Co3Ag in Pmmn by EAM (force field) → volume 12.8 Å³ per atom
trigonal MgBeZn₂Te₄ in P3m1, no. 156 by HSE06 → volume 28.5 Å³ per atom
orthorhombic ordered AgCl₀.₅Br₀.₅ in Fmm2, no. 42 by PET-MAD-S 1.6 (machine-learned potential) → volume 31.6 Å³ per atom
rhombohedral RbAmO₂F₂ in R-3m, no. 166 by GGA-PBEsol → volume 17.0 Å³ per atom